Calculated properties

When Cs2IrOCl5(001) surface (space group Cmcm, orthorhombic) (17.3 Å thick layer) is calculated with SevenNet-0 (machine-learned potential), the γ_surf is 0.07 J/m^2.
We ran r2SCAN+rVV10 on the (10-10) facet of Sc6MnAs2 (scandium manganese arsenide) (space group P-62m, hexagonal) (12.5 Å thick layer) and found that its γ_surf is 1.28 J/m^2.